According to r2SCAN+rVV10, an individual Cu adatom on Mo(110) at +1.5% (tensile) in-plane biaxial strain (remark: not checked against measurements) has a lowest hopping diffusion barrier of 0.274 eV.
At the r2SCAN-D4//ωB97X-D3(BJ) level, gaseous H2CN (name: methaniminyl radical) (remark: this method's mean absolute error is over its lab check's limit) shows an adiabatic EA of 0.38 eV.
At the PBEsol level, the band of the bend of SiH bonded to two Ge and Si (mixed with the bend of SiH bonded to three Ge; 5 modes per cell) on Si0.5Ge0.5(100)-(2×1), with one H on each dimer atom (1.2 nm² cell) (remark: not checked against measurements; one random arrangement of the alloy; rough, from few k-points) shows an absolute IR intensity A per cell (E ∥ surface, both directions summed) of 2300 km/mol.
According to PBE0-D3(BJ)/SMD//B3LYP-D4, Si nitride Si-N bond cleavage by OH⁻ (SiF3-NHSi(OH)3 cluster, aqueous phase) (with 3 extra explicit water molecules and 1 M etchant, via an associative route other than the lowest route identified) (remark: this method missed its lab check; ωB97M-V's Si-N barriers are far below those from measured etch rates) has a largest free energy barrier at 25 °C measured from the reactants or any preceding minimum of 57.5 kJ mol⁻¹.
According to rev-vdW-DF2//r2SCAN+rVV10, Si2Cl6 adsorption on the bare alpha-quartz SiO2(0001) slab capped by siloxane bridges (undissociated, 0.70 molecules/nm²) (remark: not checked against measurements) has an adsorption energy, negative when adsorption is favourable of -0.38 eV.
According to harmonic transition-state theory on optB88-vdW//rev-vdW-DF2, the reaction Cu(dmap)2* → Cu(CH3N(CH3)CH2CH(CH2)O)(dmap)* + H* on Al-terminated θ-CuAl2(001) precovered with 21.9 Cu per nm² (1.83 nm² cell, dmap: 1-dimethylamino-2-propoxide) (remark: the same calculation in rev-vdW-DF2 missed its lab check on clean surfaces' barriers; the surface itself rearranges; a bond is so stretched that an adsorbate may be little more than its pieces; the layer has a lower arrangement that the search missed; the barrier may be far too high, as the path may not begin at the reactant's lowest pose; the layer rearranges into a lower form than its reference; the layer is metastable; may be too fast, as any rise to the separated fragments isn't counted) has a log10 of the rate constant of the forward reaction in s⁻¹ at 200 °C of -6.7, a log10 of the rate constant of the forward reaction in s⁻¹ at 300 °C of -3.3 and a log10 of the rate constant of the forward reaction in s⁻¹ at 400 °C of -0.9.
According to DD-PBE0 on HSE06 geometries, Pt on Si's site in diamond cubic Si [Fd-3m] (charge -1, spin 1/2, about C1 symmetry, nucleus: Si with 4 Si at 2.34 to 2.36 Å, 3.86 Å from the atom with the most spin) (remark: not the lowest state that a search found; the ground state is unsure; the isotropic part lacks core polarization) has an isotropic ²⁹Si hyperfine parameter A_iso of -32.2 MHz and an anisotropic part b of the silicon-29 hyperfine interaction (where A∥ = a + 2b) of -3.69 MHz.
At the PBE0-D3(BJ) level, gaseous SiCl2(py) (py: pyridine) shows a d(Si-Cl), centre to ligand of 2.145 Å, a d(Si-N), centre to ligand of 2.015 Å, an IAO charge on the central Si of 0.47 e and a q_Bader(Si), central atom of 1.53 e.
At the r2SCAN-D4//ωB97X-D3(BJ) level, the dissociation of SiH4 into SiH3 and H in the gas phase (remark: not checked against measurements) shows a 0 K bond dissociation energy of 3.71 eV.
According to r2SCAN on HSE06 geometries, the Ni_i defect in 4H-SiC (4H polytype, charge +1, spin 1/2, about Cs symmetry, nucleus: C with 4 Si at 1.85 to 2.06 Å and 1 Ni at 1.90 Å, 1.9 Å from the atom with the most spin) has a N↑ − N↓ in the atom's Voronoi cell of 0.162 electrons.
At the PBE0-D3(BJ)//ωB97X-D3(BJ) level, the gas-phase dissociative ionization e⁻ + 1-C6H12 → nPr⁺ (rearranged) + allyl + 2 e⁻ (parent molecule: 1-hexene, allyl: allyl radical) shows a thermodynamic energy threshold E_thr at 0 K of 10.16 eV.
At the RPBE//rev-vdW-DF2 level, CH2NH2* dissociation to CHNH2* + H* at the (10-15) surface of ruthenium shows an activation energy (Ea) relative to the adsorbed reactant state of 0.70 eV.
According to PW6B95-D3(BJ)//ωB97X-D3(BJ), the gas-phase reaction HfCpCl3 + cyclo[NHSiH2NHSiH2] → Hf(NHSiH2NHSiH2Cl)CpCl2 (second reactant: a molecular model of a silazane ring of two Si; surface modeled: silicon nitride) (remark: not checked against measurements; the new group bends back onto the metal, which a surface may not allow; a structure keeps a stray imaginary mode) has a heat of reaction ΔH at 298 K of -79.3 kJ mol⁻¹.
According to r2SCAN+rVV10, h-BN-like Al0.75Sc0.25N with 8.33% La substitution on the cation sublattice, layers constrained to be planar (cell and ions relaxed to zero stress, single Al32Sc12La4N48 SQS cell) has a mean qB(Al) of 2.50 e, a mean qB(La) of 1.77 e, a mean qB(Sc) of 1.88 e and a mean qB(N) of -2.28 e.
According to r2SCAN+rVV10, the reaction N-H* + MoCl5 → N-MoCl4* + HCl at a full inhibitor layer of HCOOH (bound by HCOOH + NH2* → CHO2* + NH3; 4.3 per nm²), less one molecule per cell, on amorphous Si3N4 surface with 4.3 NH2 nm⁻² and 4.3 NH nm⁻² (slab cell with a surface area of 1.16 nm²) (remark: one patch of a glass that a learned potential made; the slab has a lower form) has a transition-state Mo–N distance (reacting atoms) of 2.03 Å, a transition-state N–H distance (reacting atoms) of 1.46 Å, a transition-state Mo–Cl distance (reacting atoms) of 2.87 Å and a transition-state H–Cl distance (reacting atoms) of 1.48 Å.
According to r2SCAN+rVV10, anatase TiO2 with 4 Ga for Ti and 4 Sb for Ti in 8 formula units (lowest arrangement found, stress-free) (remark: this method missed its lab check; these methods wrongly put other TiO2 phases below rutile) has an energy relative to rutile of 273.4 meV per formula unit.
At the HSE06 on r2SCAN geometries level, an O atom (bonded to 2 In, 1 Ga and 1 Zn at 1.90 to 2.28 Å) in melt-quenched amorphous InGaZnO4 (quench rate 270 K/ps) (non-defective cell, melt-quench realization 7) (remark: such values missed their lab check; a learned potential made the glass; the sign means little, as η is near 1) shows a C_Q(¹⁷O) of 2.10 MHz.
According to HSE06 on r2SCAN geometries, an O atom (of a hydroxyl; neighbours Ga at 1.87 Å (which has 4 O), Zn at 1.96 Å (4 O); H at 0.999 Å; 1.0 Å from the defect) at interstitial H (charge -1; as a hydroxyl; nearest metals Ga at 2.4 Å, Zn at 2.6 Å, Zn at 2.8 Å, In at 2.9 Å and Ga at 3.0 Å) in non-crystalline In–Ga–Zn oxide with [In]:[Ga]:[Zn] = 4:2:3 (remark: such values missed their lab check; a learned potential made the glass; metals trap two of the electrons, and in HSE06 such forms are almost never as stable as charge +1) has a C_Q(¹⁷O) of 5.41 MHz and an asymmetry ηQ of the quadrupole coupling tensor of 0.69.
At the r2SCAN+rVV10//rev-vdW-DF2 level, the reaction 2 Co(Me-amd)2(g) + 11 AlH3(N(CH3)3)(g) → Co2Al9(s) + 2 AlH2(Me-amd)(g) + 11 N(CH3)3(g) + 2 CH3CN(g) + 2 HCN(g) + 31/2 H2(g) + 2 CH4(g) (Me-amd: N,N'-dimethylacetamidinate) (remark: this method missed its lab check, putting depositions too far uphill) shows a ΔE_elec of reaction of -2.09 eV, a Gibbs free energy change at 200 °C for gaseous reactants and products each at 1 bar of -16.15 eV, a Gibbs free energy change at 300 °C for gaseous reactants and products each at 1 bar of -18.79 eV and a Gibbs free energy change at 400 °C for gaseous reactants and products each at 1 bar of -21.46 eV.
At the scalar-relativistic Hartree-Fock level, a two-atom system of uncharged Si and La in free space (lowest-lying state found, measured from the free-atom dissociation limit) (remark: not checked against measurements) shows an E_int at R = 0.25 Å of 8273.3 eV, an E_int at R = 0.3 Å of 5502.8 eV, an E_int at R = 0.35 Å of 3740.5 eV, an E_int at R = 0.4 Å of 2612.7 eV, an E_int at R = 0.45 Å of 1891.6 eV and an E_int at R = 0.5 Å of 1415.0 eV.
According to transition-state theory on optB88-vdW//r2SCAN+rVV10, the reaction O-H* + HfCp(NMe2)3 → O-Hf(C5H5)(NMe2)2* + HNMe2 (HfCp(NMe2)3 = (cyclopentadienyl)tris(dimethylamido)hafnium) at a full inhibitor layer of trichloro(propyl)silane (bound by Si(nPr)Cl3 + H* → SiC3H7Cl2* + HCl; 2.5 per nm²), less one molecule per cell, on a-HfO2 slab with 6.7 surface OH per nm² (lateral cell area 1.19 nm², under 10 Pa of gas) (remark: not checked against measurements; a surface atom is drawn up, over an unknown barrier; from a constrained structure, not a true saddle; one patch of a glass that a learned potential made; the top may be a constrained point on the way into the layer; with estimated vibrations) has a log10 of net reaction events per site per second at 150 °C, disregarding competing reactions of -8.1, a log10 of net reaction events per site per second at 250 °C, disregarding competing reactions of -7.4 and a log10 of net reaction events per site per second at 350 °C, disregarding competing reactions of -7.4.
At the RPBE//rev-vdW-DF2 level, the reaction CH3CH(CH3)NH2* → CH3CH(CH3)NH* + H* on Ni/Si-terminated NiSi(111) (remark: not checked against measurements) shows a reaction energy with each species adsorbed separately of -0.33 eV.
According to ωB97M-V//ωB97X-D3(BJ), the gas-phase dissociative electron attachment e⁻ + AuCl(PMe3) → AuCl⁻ + PMe3 (remark: not checked against measurements) has a thermodynamic energy threshold E_thr at 0 K of 0.96 eV.
According to transition-state theory on optB88-vdW//r2SCAN+rVV10, the reaction O-H* + Ti(NMe2)4 → O-Ti(NMe2)3* + HNMe2 (Ti(NMe2)4 = tetrakis(dimethylamido)titanium) at a full inhibitor layer of acetic acid (bound by AcOH + OH* → C2H3O2* + H2O; 4.1 per nm²), less one molecule per cell, on amorphous TiO2 with 4.1 OH per nm² (1.46 nm² cell, gas at 10 Pa) (remark: not checked against measurements; from a constrained structure, not a true saddle; one patch of a glass that a learned potential made; with estimated vibrations) has a log10 of net reaction events per site per second at 150 °C, disregarding competing reactions of 2.7, a log10 of net reaction events per site per second at 250 °C, disregarding competing reactions of 0.7 and a log10 of net reaction events per site per second at 350 °C, disregarding competing reactions of -0.5.